DFT results

crystal; space group; system; functional; remark; result
YNbN2; P63/mmc; -; Boltzmann equation in r²SCAN; without scattering by electrons; "κph anisotropy (most conductive over least conductive direction) at T = 300 K in r2SCAN 1.64; r2SCAN phonon thermal conductivity κph in the direction of poorest heat conduction at 300 K 58.78 W/m·K; average κL at 300 K (BTE, r2SCAN) 83.78 W/m·K"
SrSnGeO5; C2/c; -; r²SCANh; -; mean atomic volume 13 Å³ per atom
orthorhombic LaTaO₄; -; -; r²SCAN+rVV10; -; magnetic moment 0.0 μB per atom
Ba₃Ag₃Zn; #12; -; DFT (r2SCAN); -; magnetic moment 0.0 μB per atom
Pd₂₀Te₇; #148; (02-21) surface plane; DFT (r2SCAN); -; surface energy γ 0.9 J m-2
ZnAlAsS; #160; -; strained cells' levels (r²SCAN, without spin-orbit coupling); -; conduction-band deformation potential 4.0 eV
ordered GeTe₀.₅S₀.₅; #11; -; r²SCAN+rVV10; -; E_form -0.1 eV per atom
Nd₂ZnSi₃; #191; -; DFT (r2SCAN); 4f moments left out; magnetic moment 0.0 μB per atom
Ta2Ga5; P4/mbm; -; DFT (r2SCAN); -; E_form -0.2 eV per atom
ordered Hf₀.₂₅Zr₀.₇₅N; #221; -; G0W0@r²SCAN; -; "G0W0 quasiparticle lifetime of electrons 2 eV above the Fermi level 7.0 fs; G0W0 electron inelastic mean free path at 2 eV 5.9 nm; G0W0 electron inelastic mean free path at 5 eV 1.4 nm; G0W0 quasiparticle lifetime of holes 2 eV below the Fermi level 6.5 fs; G0W0 hole inelastic mean free path at 2 eV 6.15 nm"
ordered CdTe₀.₂S₀.₈; #119; -; phonons at Γ and the response to a field (r²SCAN+rVV10); -; "low-frequency dielectric constant used as input to AMSET 9.6; effective POP energy 32 meV"
PdAuO₂; #12; -; DFT (r2SCAN); -; "shear modulus μ 31 GPa; modulus of elasticity 86 GPa"